Task: estimate the CCSD(T)//ωB97X-D3(BJ) result for the gas-phase dissociative ionization e⁻ + Ga(SMe)3 → Ga(SMe)2⁺ + SMe + 2 e⁻ (remark: not checked against measurements).
Answer: thermochemical threshold energy at 0 K 10.16 eV

Task: estimate the PBE0-D3(BJ)//ωB97X-D3(BJ) result for the gas-phase dissociative ionization e⁻ + NbF5(OMe2) → NbF5 + Me2O⁺ + 2 e⁻ (remark: not checked against measurements).
Answer: thermochemical threshold energy at 0 K 10.48 eV

Q: What does CCSD(T)//ωB97X-D3(BJ) give for the gas-phase ion-pair formation e⁻ + Ti(allyl)Cl3 → Ti(allyl)Cl2⁺ + Cl⁻ + e⁻ (remark: not checked against measurements; some of this molecule's thresholds have a large triples correction)?
A: The thermochemical threshold energy at 0 K is 7.64 eV.

Q: What does ωB97M-V//ωB97X-D3(BJ) give for the gas-phase ion-pair formation e⁻ + Ti(OMe)4(OMe2) → Ti(OMe)4⁻ + Me2O⁺ + e⁻ (remark: not checked against measurements)?
A: The thermochemical threshold energy at 0 K is 9.62 eV.

Task: estimate the ωB97M-V//ωB97X-D3(BJ) result for the gas-phase dissociative ionization e⁻ + TiPh(OMe)3 → Ti(OMe)3 + Ph⁺ + 2 e⁻ (remark: not checked against measurements).
Answer: thermochemical threshold energy at 0 K 10.85 eV

Q: What does CCSD(T)//ωB97X-D3(BJ) give for the gas-phase ion-pair formation e⁻ + ReO2F3 → ReOF3⁺ + O⁻ + e⁻ (remark: not checked against measurements; some of this molecule's thresholds have a large triples correction)?
A: The thermochemical threshold energy at 0 K is 14.08 eV.

Q: What does ωB97M-V//ωB97X-D3(BJ) give for the gas-phase dissociative electron attachment e⁻ + Mg(EtCp)(OH) → Mg(OH) + EtCp⁻ (remark: not checked against measurements)?
A: The thermochemical threshold energy at 0 K is 1.82 eV.

Q: What does CCSD(T)//ωB97X-D3(BJ) give for electron-impact cracking of ZrF4(AsH3) gas to ZrF4⁺ + AsH3 + 2e⁻ (remark: not checked against measurements)?
A: The thermochemical threshold energy at 0 K is 14.41 eV.

Q: What does r2SCAN-D4//ωB97X-D3(BJ) give for dissociative attachment of an electron to the isolated 1:1 tetrahydrofuran adduct of Pt(CO)2 to give the Pt(CO)2⁻ anion and free THF (thf: tetrahydrofuran) (remark: not checked against measurements)?
A: The thermochemical threshold energy at 0 K is -0.75 eV.

Q: What does PBE0-D3(BJ)//ωB97X-D3(BJ) give for the gas-phase dissociative ionization e⁻ + TeH(OtBu) → TeH + OtBu⁺ (rearranged) + 2 e⁻ (remark: not checked against measurements)?
A: The thermochemical threshold energy at 0 K is 7.89 eV.

Q: What does ωB97M-V//ωB97X-D3(BJ) give for the gas-phase dissociative electron attachment e⁻ + V(NtBu)Br3 → V(NtBu)Br2 + Br⁻ (remark: not checked against measurements; the double hybrid and the other functionals disagree)?
A: The thermochemical threshold energy at 0 K is -0.69 eV.

Q: What does r2SCAN-D4//ωB97X-D3(BJ) give for the gas-phase ion-pair formation e⁻ + LaH(OiPr)2 → LaH(OiPr)⁺ + OiPr⁻ + e⁻ (remark: not checked against measurements)?
A: The thermochemical threshold energy at 0 K is 8.03 eV.